Within r2SCAN on HSE06 geometries, Ca on Al's site next to interstitial H in alpha-Al2O3 (R-3c) (charge +1, spin 1/2, about C1 symmetry) is found to have a total spin population on the Al atoms of -0.01 electrons, a total spin population on the Ca atoms of 0.02 electrons, a total spin population on the H atoms of 0.00 electrons and a total spin population on the O atoms of 1.00 electrons.

a V_Si(H)_3 complex in the near-interface region of Si₃N₄ on Si(001) (3.8 Å into the Si from interface 1) was studied in DFT (r2SCAN) (remark: one site in one model; the defect moves or rebonds away from this site; includes a wider rearrangement of the stack; its rebonding leaves an atom further out short of a bond; not checked against measurements), where its energy of the passivation reaction with respect to free H₂ molecules, for a Fermi level at the center of the Si bandgap (negative values exothermic) equals -1.95 eV.